Calculated properties

Crystal & Space group & Theory & Result \\
\hline
trigonal Al$_{40}$Ba$_{21}$ & #157 & r2SCAN meta-GGA & N_5d(E$_F$) of Ba in states/(eV·Ba atom) 0.44; N_3p(E$_F$) of Al in states/(eV·Al atom) 0.28 \\
CaCu5-type Fe$_5$Y & - & r2SCAN meta-GGA & N_4d(E$_F$) of Y in states/(eV·Y atom) 0.53; N_3d(E$_F$) of Fe in states/(eV·Fe atom) 0.70 \\